| compound | space group | system | functional | result |
|---|---|---|---|---|
| cobalt ferrite | Fd3̄m | - | optB86b-vdW | electronic density of states near the Fermi level (within about 0.4 eV) 0.794 states/eV per atom; spin polarization ratio near the Fermi energy -90.69 %; largest on-site spin moment 2.243 Bohr magnetons |
| RbZrFeAs2 | I-4m2 | spins alternating (001) planes | DFT-PBEsol | electronic density of states near the Fermi level (within about 0.4 eV) 0.542 states/eV per atom; largest on-site spin moment 2.709 Bohr magnetons; E − E_FM (reference started ferromagnetic) -4.30 meV per Fe atom |
| Nb₃W₃C₅ | Cm | +2.4% uniaxial strain along [100], other dimensions held | PW91 | electronic density of states near the Fermi level (within about 0.4 eV) 0.418 states/eV per atom |
| Nb₆WC₂N₅ | P3m1 | +1% biaxial strain in the (0001) plane | PW91 | electronic density of states near the Fermi level (within about 0.4 eV) 0.300 states/eV per atom |
| TaWTi₂N₄ | P3m1 | +2.4% uniaxial strain along [0001] | DFT-PBEsol | electronic density of states near the Fermi level (within about 0.4 eV) 0.402 states/eV per atom; E(ε) − E(0) 10.60 meV/atom; longitudinal stress in uniaxial tension (+) or compression (−) 15.00 GPa |
| Hf₂Nb₂Mo₂C₅ | Cm | -1.6% biaxial strain in the (001) plane | DFT (r2SCAN) | electronic density of states near the Fermi level (within about 0.4 eV) 0.331 states/eV per atom; E(ε) − E(0) 9.950 meV/atom; mean in-plane stress σ_∥ (positive = tensile) -8.183 GPa |
| copper cobalt tin selenide | Fmm2 | +1.5% uniaxial strain along [001] | DFT-PBEsol | electronic density of states near the Fermi level (within about 0.4 eV) 0.492 states/eV per atom; largest on-site spin moment 1.798 Bohr magnetons; E(ε) − E(0) 0.607 meV/atom; longitudinal stress in uniaxial tension (+) or compression (−) 0.584 GPa |
| NbVN₂ | P6̄ | +1.5% biaxial strain in the (0001) plane | revPBE | electronic density of states near the Fermi level (within about 0.4 eV) 0.190 states/eV per atom |
| ordered WGe₀.₅Si₁.₅ | Pm | +1.5% uniaxial strain along [001] | DFT (r2SCAN) | electronic density of states near the Fermi level (within about 0.4 eV) 0.123 states/eV per atom; E(ε) − E(0) 4.220 meV/atom; longitudinal stress in uniaxial tension (+) or compression (−) 6.499 GPa |
| PtSSe | P1 | - | DFT (LDA) | electronic density of states near the Fermi level (within about 0.4 eV) 0.206 states/eV per atom |
| W₅MoN₆ | P6̄m2 | - | DFT-PBE | electronic density of states near the Fermi level (within about 0.4 eV) 0.527 states/eV per atom |
| Mg₃PdCo₈ | P4̄m2 | - | DFT-PBEsol | electronic density of states near the Fermi level (within about 0.4 eV) 1.206 states/eV per atom; spin polarization ratio near the Fermi energy -59.94 %; largest on-site spin moment 1.545 Bohr magnetons |